First-principles data

BiFe<sub>4</sub>V<sub>4</sub>Sb<sub>3</sub> in P-43m, No. 215
functional: TPSS
remark: doubtful: it includes the strain energy of another functional's geometry
energy of mixing from VFeSb and VFeBi in the F-43m structure: 4.267 meV/atom

BiFe<sub>2</sub>V<sub>2</sub>Sb in P-4m2, No. 115
functional: TPSS
remark: doubtful: it includes the strain energy of another functional's geometry
energy of mixing from VFeSb and VFeBi in the F-43m structure: 5.432 meV/atom